At the GGA-PBEsol level, Sn at the coincidence interface of Rh(111) with O-terminated α-quartz SiO2(0001) (one solute atom per 0.81 nm², matched at 13:4 surface cells, rotated by 13.9°, SiO2 strained by -1.5% and -1.5%) (remark: not checked against measurements; an idealized interface, with no sites tried inside the SiO2) shows a lowest segregation energy, referenced to a substitutional site in bulk Rh (negative values favour segregation) of -0.96 eV. At the r2SCAN meta-GGA level, an interstitial O2 molecule in amorphous In-Ga-Zn oxide (In:Ga:Zn = 1:4:1) (charge -1, as a superoxide ion, with O bonded to Zn at 2.17 Å, In at 2.33 Å, and O bonded to In at 2.25 Å, Ga at 2.33 Å) (remark: a learned potential made the glass) shows an O–O bond length of 1.326 angstrom, a highest harmonic vibrational frequency of the defect atoms (host fixed) of 1148 cm^-1 and an average Bader effective charge of the O in question of -0.43 e. According to HSE06 on r2SCAN geometries, a Ga atom (bonded to 5 O; 2.42 Å from the defect) at an O vacancy (charge +2; the missing O was bonded to 3 Ga; nearest metals Ga at 2.3 Å, Ga at 2.4 Å, Ga at 2.7 Å, Ga at 3.0 Å and Ga at 3.3 Å) in Ga2O3 (amorphous) (remark: such values missed their lab check; a learned potential made the glass; the sign means little, as η is near 1) has a gallium-71 quadrupolar coupling C_Q of 17.1 MHz. At the r2SCAN+rVV10 level, the reaction Sc-O + H2O → Sc-OH + H-O of one molecule with one Sc-O bond in amorphous phase of Sc2O3 (at one 2.31 Å bond picked as typical, with the attacked Sc bonded to 7 O, and the leaving O to 4 Sc at angles of 90°, 100° and 132° to the bond, with the molecule beside it, before it reacts) (remark: a learned potential made the glass; other bonds change too) shows a net charge on the attacked Sc by Bader partitioning of 2.10 e, a Bader charge q(O) of the leaving atom of -1.41 e, a Bader charge of the oxygen from the molecule of -1.37 e and a partial charge (Bader) on the transferred H of 0.64 e. At the ωB97M-V//ωB97X-D3(BJ) level, the gas-phase dissociative electron attachment e⁻ + BMe(OtBu) → BMe + OtBu⁻ (remark: not checked against measurements) shows a thermodynamic energy threshold E_thr at 0 K of 2.84 eV. According to HSE06 ΔSCF on r2SCAN+rVV10 geometries, a surface N atom (bonded to H and 3 Al; level with the adsorbate-free surface's top heavy atom) beside reacted HCOOH (split into CHO2 (on Al) and H (on N)) on clean (10-10) surface of AlN (adsorbate coverage of 1.08 per nm²) (remark: its lab check passed, but had no case like this; other products may be lower) has a N 1s core-electron binding energy (CEBE) from the adsorbate-free substrate's vacuum level on a scale anchored to one measured line of 402.92 eV and a N 1s binding energy shift relative to the substrate peak of 1.80 eV. At the HSE06 on r2SCAN+rVV10 geometries level, a freestanding (001)-oriented monoclinic ZrO2 (P21/c) thin film with a thickness of 6 cation layers (clean surface) (remark: not checked against measurements; the k-mesh can miss a band edge) shows a mean electron affinity χ of the two faces, referenced to the bulk conduction band minimum of 3.10 eV. At the r2SCAN+rVV10 level, the rock-salt phase of Al0.67Sc0.33N containing 4.17 at.% Mg (cation basis) and 4.17 at.% O (anion basis) (stress-free, Al30Sc16Mg2N46O2 SQS supercell, one configuration) (remark: this method missed its lab check) shows a total energy difference with respect to the wurtzite phase of 92.3 meV per formula unit. At the r2SCAN with HSE06 band edges level, boron on the germanium site in zinc blende Ge0.5Si0.5 (chemical potentials referenced to the elemental phases) (remark: not checked against measurements) shows a defect formation energy E^f for a mid-gap Fermi level of 0.46 eV and a ground-state defect charge for EF − EV = Eg/2 of -1 e. According to non-spin-polarized r2SCAN+rVV10//rev-vdW-DF2, scission of surface-bound CNH into surface-bound NH and a carbon adatom on Rh(111) (remark: the same calculation in rev-vdW-DF2 missed its lab check; these minima needn't be the lowest) has an activation barrier of the forward step, referenced to the local minimum just before the saddle point of 1.366 eV and a reverse activation energy relative to the adjacent product-side local minimum of 0.318 eV. At the PBE0-D3(BJ) on r2SCAN+rVV10 geometries level, one CO molecule in amorphous Si4O5N2 (remark: not checked against measurements; a learned potential made the glass; for the intact gas, which may also react with the glass; in some cells a lower site may be missing) shows a median over 5 cells of the minimum solution energy (relative to the free gas, negative if bound) of -0.16 eV. At the r2SCAN+rVV10 level, the reaction Si-H + HBr → Si-Br + H2 of one molecule with one Si-H bond in Si44N62H26 supercell representing amorphous SiN:H with 20 at% H (one typical site, r(Si–H) = 1.48 Å, CN of attacked Si = 2 H + 2 N, CN of leaving H = 1 Si) (remark: the glass is a bond-switching model; other bonds change too) shows a ΔE_ZPE at the TS (vs. free gas + empty glass) of 0.03 eV. According to GGA-PBEsol, Ruddlesden-Popper Ba3Zr2O7 ((001) film at +2% biaxial strain, space group Cmcm, the ideal Ruddlesden-Popper cell's axes a ≤ b, single domain at 0 K and fixed strain) (remark: not checked against measurements) has an effective dielectric constant perpendicular to the film plane over a ±1 MV/cm field range of 22.8, an out-of-plane induced polarization at 1 MV/cm of 1.93 μC/cm2 and an electrostatic energy density stored at 1 MV/cm along the film normal of 0.96 J/cm³. At the r2SCAN+rVV10 level, a single Co adatom on a 1-ML pseudomorphic Au overlayer on Ru(0001) (remark: the added element's arrangement is assumed) shows a closest Au separation at the energetically most favourable adsorption site of 2.55 angstrom, a height above the topmost atom of the clean surface at the most stable adsorption site of 2.00 angstrom, a Bader charge at the preferred adsorption site of 0.45 e, an abs(ms) of the adatom from Hirshfeld partitioning, lowest-energy adsorption site of 2.17 μB and an E_hcp − E_fcc of 0.035 eV. At the r2SCAN+rVV10 level, Sn_4 cluster on graphene (unreacted adsorbed state) (remark: this method missed its lab check; the heaped form may be barely stable, or a saddle) shows an energy of the heaped or upright form less the flat-lying form of 0.34 eV. At the r2SCAN with HSE06 band edges level, interstitial F in tetragonal BaTiO3 (P4mm) (remark: the perfect host is probably unstable at 0 K; a lower state may be missing; the guest may have taken a host atom's site) shows a highest stable defect charge state of 2 e. At the r2SCAN+rVV10 level, Al-doped rutile TiO2 with 2 Al replacing Ti and 1 O vacancy per 16 formula units (film orientation: (101), biaxial strain: -2%, space group: P1, configuration: lowest in energy found) (remark: not checked against measurements; the rutile cell can't hold a distortion that may lower it; for one orientation of the dopants) shows an effective coordination number of Ti of 5.6, a maximum displacement d_max of Ti from its ideal site of 0.42 angstrom and a maximum displacement d_max of O from its ideal site of 0.20 angstrom. At the ωB97M-V//PBE0-D3(BJ) level, the gas-phase reaction AlHMe2 + H2O → AlMe2(OH) + H2 (remark: not checked against measurements; the reactants first form a complex; the barrier from the reactants' complex may be much higher) shows an enthalpy of activation at 298 K (one step, relative to separated reactants) of -24.8 kJ mol⁻¹, a ΔG‡ (298 K, 1 bar), one step, relative to separated reactants of 20 kJ mol⁻¹, a ΔG‡ (500 K, 1 bar), one step, relative to separated reactants of 50 kJ mol⁻¹ and a ΔG‡ (700 K, 1 bar), one step, relative to separated reactants of 79 kJ mol⁻¹. At the RPBE on rescaled PBEsol geometries level, cubic Ir (301) (Fm-3m) (off-cut from (100), not reconstructed) (remark: not checked against measurements) shows an electron work function of 4.99 eV. In the lab, Ir (phase not stated) shows a work function of 5.4 eV (zero-temperature intercept of linear fit in T). At the r2SCAN+rVV10 level, the clean W(110) surface after uptake of 14.2 H atoms/nm² (0.85 nm² slab cell) (remark: from a provisional projection) shows a pre-modification mean ICOHP of the W-W back bonds that survive, at surface W that becomes bonded to 3 added H of -2.60 eV and a back-bond strength as mean ICOHP after modification, intact W–W bonds of surface W bonded to 3 added H of -2.33 eV. According to rev-vdW-DF2, a parallel bilayer of PtSe2 on SnS2 in AbC CaB stacking (sites lettered from the bottom, anions in capitals, strained to a common lattice) (remark: not checked against measurements; sensitive to the choice of valence shells) has an interlayer sliding energy measured from the AbC AbC registry of 98.77 meV per unit cell and a van der Waals gap (distance between facing atomic planes) of 3.706 angstrom. At the r2SCAN on HSE06 geometries level, interstitial oxygen complexed with aluminum on the gallium site in monoclinic indium gallium zinc oxide InGaZnO4 (P2/m) (Ga and Zn ordered in rows, charge +1, spin 1/2, about Cs symmetry, nucleus: Al with 5 O at 1.81 to 1.95 Å, part of the defect, 1.95 Å from the atom with the most spin) shows a ²⁷Al quadrupolar coupling constant of 1.45 MHz and a ∫(ρ↑ − ρ↓) dV over the atom's Voronoi cell of -0.002 electrons. At the HISS + transition-state theory with r2SCAN prefactors level, an O vacancy in amorphous In-Zn oxide (In:Zn = 1:2) (mean over samples) (remark: a learned potential made the glass; not checked against measurements) shows a log10 diffusion coefficient (cm²/s) of the defect with charge +2 at T = 100 °C of -18.8, a log10 diffusion coefficient (cm²/s) of the defect with charge +2 at T = 200 °C of -15.1, a log10 diffusion coefficient (cm²/s) of the defect with charge +2 at T = 300 °C of -12.6 and a log10 diffusion coefficient (cm²/s) of the defect with charge +2 at T = 400 °C of -10.9. According to r2SCAN meta-GGA, hydrogen interstitial migration in hexagonal titanium aluminum carbide Ti2AlC (P63/mmc) (H in 1-fold C coordination at the rate-determining saddle point for three-dimensional diffusion) has an energy ħω of the lower of the two H modes transverse to the diffusion path (frozen lattice) of 272 meV and an upper local-mode energy ħω_⊥ of hydrogen transverse to the path (frozen host) of 301 meV. According to ωB97M-V//ωB97X-D3(BJ), the gas-phase dissociative ionization e⁻ + Hmmp → CH3OCH2C(CH3)2⁺ + OH + 2 e⁻ (parent molecule: 1-methoxy-2-methyl-2-propanol) has a thermodynamic energy threshold E_thr at 0 K of 10.64 eV. According to transition-state theory with Eckart tunneling on ωB97M-V//ωB97X-D3(BJ), the gas-phase reaction Ru(TMM)(CO)2 + Si2H6 → Ru(SiH3)2(TMM)(CO)2 (tmm: trimethylenemethane) (remark: this method missed its lab check on rates; overstated, as the saddle lies below the reactants; may be far slower at low pressure) has a decadic logarithm of the fraction of reactive collisions in the infinite-pressure limit at 100 °C of -2.5, a decadic logarithm of the fraction of reactive collisions in the infinite-pressure limit at 200 °C of -3.2, a decadic logarithm of the fraction of reactive collisions in the infinite-pressure limit at 300 °C of -3.6 and a decadic logarithm of the fraction of reactive collisions in the infinite-pressure limit at 400 °C of -3.8. At the ωB97M-V//r2SCAN+rVV10 level, the reaction Ru(tmm)(CO)3 → Ru(tmm)(CO)2* + CO (Ru(tmm)(CO)3 = tricarbonyl(trimethylenemethane)ruthenium) at a full inhibitor layer of butylphosphonic acid (bound by BuPO3H2 + OH* → PC4H10O3* + H2O; 3.4 per nm²) on a-SiO2 with a surface OH coverage of 4.1 per nm² (in-plane cell area 1.45 nm²) (remark: not checked against measurements; from a constrained structure, not a true saddle; one patch of a glass that a learned potential made; the slab has a lower form) shows a TS energy relative to separated reactants of 2.62 eV, a surface reaction barrier starting from the adsorbed state of 3.45 eV and a ΔETS = ETS(with inhibitor) − ETS(without inhibitor), best site on each surface of 1.78 eV. According to ωB97M-V//ωB97X-D3(BJ), the gas-phase dissociative electron attachment e⁻ + NSi2H6 → SiH3N + SiH3⁻ (parent molecule: disilylaminyl radical) (remark: not checked against measurements) has a thermodynamic energy threshold E_thr at 0 K of 2.63 eV. At the RPBE//rev-vdW-DF2 level, Ti(C2H4)Br3* → TiBr3* + C2H4* on Al-terminated Al3Ti(110) shows an activation energy from the adsorbed reactant of 0.45 eV. According to rev-vdW-DF2//r2SCAN+rVV10, the reaction MoCl5 → MoCl4* + Cl* at a full inhibitor layer of acetylacetone (enol) (bound by Hacac → C5H7O2* + ½ H2; 3.3 per nm²), less one molecule per cell, on clean Mo(110) (in-plane cell area 1.54 nm²) (remark: not checked against measurements; an unconfirmed saddle) has a TS energy relative to separated reactants of -2.55 eV and a surface reaction barrier starting from the adsorbed state of 0.37 eV. At the r2SCAN+rVV10 level, a Si atom (in Cl4Si2; bonded to Cl and Si, and to 2 N of the surface) of the adsorbed product of the step N-H* + N-Si(SiCl3)Cl2* → (N)2Si(SiCl3)Cl* + HCl (earlier: Si2Cl6 binds at N-H and loses Cl as HCl; SiCl3 = trichlorosilyl) on β-Si3N4(0001) slab terminated by 6.0 NH2 and 6.0 NH per square nanometer of surface (adsorbate coverage of 0.67 per nm²) (remark: the product may have lower forms) shows a Si–Cl bond length of 2.10 angstrom, a bonded Si–Si distance of 2.35 angstrom, a shortest Si(adsorbate)–N(surface) bond length of 1.70 angstrom, a distance from Si to the farthest surface N atom bonded to it of 1.73 angstrom and a height relative to the topmost heavy atom of the surface before adsorption of 0.2 angstrom. According to r2SCAN+rVV10, the ligand transfer F* + AlCl(CH3)2 → CH3* + AlFCl(CH3), which hands CH3 to a top In atom (originally bonded to 6 F) on InF3 surface with (01-12) orientation (1.17 nm² slab cell) has a Bader charge of the reacting F atom at the transition state of -0.81 e, a Bader charge of the reacting Al atom at the transition state of 2.47 e and a Bader charge of the reacting C atom at the transition state of -0.62 e.